Simulation summary

compound	space group	system	functional	remark	work function [eV]
AuPdLaGe2	-	(100) slab, ≈9-Å-thick layer with the outermost Au substituted by Ag, indices in the ordered crystal's lattice basis	DFT-PBEsol	-	4.1
Ag5Cu2	I4/mmm	(110) surface, 10.0 Å film	r²SCAN+SOC	-	4.2
AgF2	I4/mcm	(101) surface, 8.6 Å film	DFT-PBEsol	-	6.7
Cu8Fe(100)	I4/mmm	7.6-Å-thick slab	DFT-r2SCAN	not the ground state	4.5
Pt4Au	I4/m	(101) surface, 10.0 Å film	r²SCAN+SOC	-	5.2
Al4YMg(100)	Immm	8.9-Å-thick slab	DFT-HSE06	-	4.1
PtTi(110)	P4/mmm	17.7-Å-thick slab	SCAN+rVV10	-	4.5
Sn4CuAuPd2	-	(10-10) slab, about 11 Å thick, with antimony in place of the outermost tin	HISS+SOC	-	4.9